Simulation summary

Calculations on Au diffusing by the vacancy mechanism in TaC (space group Fm-3m) (substituting for C, as a complex with a vacant C site) with r2SCAN (remark: this method missed its lab check) yield an activation energy of diffusion at a fixed vacancy concentration of 3.43 eV.